DFT results

At the HSE06 level, an atomically thin sheet of TaMn2S6 shows a largest spin moment on one atom of 3.042 μB.
According to LDA, the (001) surface of SrReF6 (Fm-3m) (13.0 Å film) has a largest spin moment on one atom of 2.173 μB.
According to PBEsol, Rb2NaMnO4 (P21/m) has a largest spin moment on one atom of 1.444 μB.
According to MGGAC, Li3Ce2C4O12F (P63/mmc) has a largest spin moment on one atom of 1.021 μB.
According to HSE06, neutral v(Mn) in MnVSe3 (Pm) (30-atom cell) has a largest spin moment on one atom of 4.026 μB.
According to r2SCAN+D3(BJ), Ca14Mg4SN11 (P1) has a largest spin moment on one atom of 0.050 μB.
At the HSE12s level, the (100) surface of HoSF (P4/nmm) (3.7 Å film) shows a largest spin moment on one atom of 3.960 μB.
According to HSE06, trirutile WV2O6 (100) (4.6 Å film) has a largest spin moment on one atom of 1.546 μB.
At the r2SCAN level, MgMnCo3O8 (C2) shows a largest spin moment on one atom of 2.813 μB.
According to HSE06, RbHoS2 (R-3m) (remark: not the ground state) has a largest spin moment on one atom of 3.997 μB.
At the HSE06 level, Rh(Mg) in akimotoite (magnesium metasilicate) (1 in 14) (remark: doubtful: differences from other cells or methods may come from unequal k-meshes, smearings or other settings) shows a largest spin moment on one atom of 0.787 μB.
According to PBEsol, AgCuF6 (R-3) has a largest spin moment on one atom of 0.613 μB.
At the HSE12s level, FePd2Ni5 (I4/mmm) (remark: doubtful: the cells may be in different spin or electronic states, so their differences needn't come from the stated change) shows a largest spin moment on one atom of 3.696 μB.
At the r2SCAN level, Pd(Cu) in copper molybdate-III (1 in 4) (remark: not the ground state) shows a largest spin moment on one atom of 0.681 μB.
According to HSE06, Re(Si) (site 1 of 2) in α-silicon nitride (1 in 12) (remark: doubtful) has a largest spin moment on one atom of 0.490 μB.
According to PBEsol, neutral V(Ti) in a sheet of ZrTi2Sn2Se10 (30-atom cell) has a largest spin moment on one atom of 0.182 μB.